Computed values

r²SCAN+D3(BJ) run on Ta2BP (R-3m), neutral C at an interstitial site, vs. pure elements, 28 atoms/cell (remark: doubtful: it includes the strain energy of another functional's geometry) finished: E_form = 2.81 eV
r²SCAN run on AgCuAl (Imm2), neutral Al vacancy, 27-atom cell, from the pure elements (remark: doubtful: it includes the strain energy of another functional's geometry) finished: E_form = 1.10 eV
r²SCAN run on CoAgAl2 (P4/mmm), neutral Co on the Ag site, vs. pure elements, 32 atoms/cell (remark: doubtful: it includes the strain energy of another functional's geometry) finished: E_form = -0.10 eV
GGA-PBEsol run on AlBN2 (R3m), neutral N vacancy (next to 1 Al and 3 B), vs. pure elements, 28 atoms/cell (remark: doubtful: it includes the strain energy of another functional's geometry) finished: E_form = 4.16 eV
SevenNet-l3i5 (machine-learned potential) run on Al3InO6 (R3), neutral O vacancy (4-fold site), vs. pure elements, 40 atoms/cell finished: E_form = 5.23 eV
GGA-PBE run on WVN2 (P63/mmc), neutral W vacancy, vs. pure elements, 32 atoms/cell finished: E_form = 0.54 eV
MACE-MPA-0 (machine-learned potential) run on β-Si3N4 (P63/m), neutral Si vacancy, 28-atom cell, N-rich finished: E_form = 8.89 eV
PET-OMat-S (machine-learned potential) run on MnZn4Te5 (Cm), neutral Mn on the Te site (site 3 of 5), vs. pure elements, 30 atoms/cell finished: E_form = 4.14 eV
PET-OMat-S (machine-learned potential) run on hexagonal rhodium monoboride, neutral Rh vacancy, supercell size: 32 atoms, chemical potential limit: B-rich finished: E_form = 1.87 eV
GGA-PBEsol run on Cd4HgSe2Te3 (Imm2), neutral Hg on the Cd site (site 2 of 4), vs. pure elements, 30 atoms/cell finished: E_form = 0.61 eV
optB88-vdW run on Ge7Si (Cmm2), neutral O interstitial, 32-atom cell, Ge-rich (remark: doubtful: it includes the strain energy of another functional's geometry) finished: E_form = -1.99 eV
PET-MAD-S 1.6 (machine-learned potential) run on cubic Laves phase ZrMo2, neutral Mo vacancy, supercell size: 24 atoms, chemical potential limit: Mo-rich finished: E_form = 3.07 eV
revPBE run on tantalum carbide (TaC) (P63mc), neutral C vacancy (site 3 of 3), supercell size: 36 atoms, chemical potential limit: Ta-rich (remark: doubtful: it includes the strain energy of another functional's geometry) finished: E_form = 1.23 eV
GGA-PBEsol run on InC (Fm-3m), neutral B interstitial, 32-atom cell, In-rich finished: E_form = -0.24 eV
GGA-PBEsol run on SrAu2O4 (I41/a), neutral Sr vacancy, 28-atom cell, from the pure elements finished: E_form = 9.12 eV
GGA-PBEsol run on Au2Cu (P-3m1), neutral N interstitial, 27-atom cell, Au-rich (remark: doubtful: it includes the strain energy of another functional's geometry) finished: E_form = 1.78 eV
DFT-LDA run on Al6C3N2 (R-3m), neutral N vacancy, vs. pure elements, 33 atoms/cell (remark: doubtful: it includes the strain energy of another functional's geometry) finished: E_form = 4.92 eV
GGA-PBE run on Si2GeN4 (P21/m), neutral Ge vacancy, 28-atom cell, from the pure elements finished: E_form = 8.78 eV
GGA-PBE run on lithium oxide (Li2O) (R-3m), neutral Li vacancy, +1.6% biaxial (111) strain, 24-atom supercell, O-rich conditions (remark: doubtful: it includes the strain energy of another functional's geometry) finished: E_form = 0.80 eV
r²SCAN run on TaSnS2 (P63/mmc), neutral S vacancy, vs. pure elements, 32 atoms/cell (remark: doubtful: it includes the strain energy of another functional's geometry) finished: E_form = 3.41 eV
DFT-LDA run on indium (In) (R-3m), neutral vacancy, vs. pure elements, 27 atoms/cell (remark: doubtful) finished: E_form = 0.49 eV [experiment: In (I4/mmm): vacancy formation energy 0.45 eV]
DFT-LDA run on Lu2O3 (Ia-3), neutral Lu vacancy (site 2 of 2), 40-atom cell, O-rich (remark: doubtful: it includes the strain energy of another functional's geometry) finished: E_form = 4.35 eV
GGA-PBEsol run on LaSi2NbO8 (I-4m2), neutral Si vacancy (site 1 of 2), 36-atom cell, from the pure elements finished: E_form = 11.63 eV
PET-OMat-S+D3(BJ) (machine-learned potential) run on Sb2STe2 (P3m1), neutral Sb vacancy (site 5 of 6), vs. pure elements, 45 atoms/cell finished: E_form = 1.36 eV